{"compound": "MgNiO2", "space_group": "R-3m", "system": "biaxially strained by +2.4% in the (0001) plane", "method": "DFT-PBEsol", "total magnetic moment per atom [μB/atom]": 0.00}